DFT results

Crystal & Case & Theory & Remark & Result \\
\hline
α-cristobalite SiO2(101) with 4.9 NH2 per nm² & reaction N-H* + AlMe3 → N-AlMe2* + CH4 (first ligand exchange), 1.63 nm² cell & HSE06-D3(BJ)//r2SCAN+rVV10 with a CCSD(T) cluster correction & not checked against measurements; the surface is metastable, as it has a lower form & initial-state adsorption energy ΔE_ads (negative if energetically favourable) -1.58 eV; ΔE from infinitely separated reactants to infinitely separated products -1.57 eV; relative energy of the adsorbed product state before desorption (separated reactants = 0) -1.78 eV; E_des of the gas-phase product 0.21 eV \\
otherwise H-covered Si(111) & reaction SiHCl3(g) → SiHCl2* + Cl* (dissociative adsorption) at two neighbouring top atoms (bare Si and bare Si), 1.15 nm² cell & r2SCAN+rVV10 & not checked against measurements & binding energy before reaction (negative if bound) -0.33 eV; energy of the product relative to the separated reactants -2.53 eV \\